## RhZr5 in P4/mmm, No. 123
r2SCAN results
volume-normalised absorption cross-section of a small spherical particle in water over 400–700 nm: 15 μm²/μm³
volume-normalised absorption cross-section of a small spherical particle in water over 700–1350 nm: 4.8 μm²/μm³